Simulation summary

At the evGW0@r2SCAN level, lithium niobate-type GeO3Zn shows a theoretical widest gap near the Fermi level of 4.172 eV and a theoretical gap between filled and empty levels of 4.172 eV. At the r2SCAN level, O-site F (2-fold site) in CdO6PtRh2 (Cmmm, #65) (on 1 of 24 sublattice sites) shows a substitution energy of -1.48 eV. At the PET-OMat-S (machine-learned potential) level, Si substituting for Ga in Y2Ir3Ga (P63/mmc) (1 in 6) shows a substitution energy of -0.69 eV. According to r2SCAN, a neutral vacancy on the Ba sublattice (site 1 of 3) in Ba5LiNb4O15 (R-3m, #166) (supercell size: 25 atoms) has a mean outward shift of the defect site's first shell of neighbours of 0.025 Å and a largest shift of a host atom of 0.115 Å.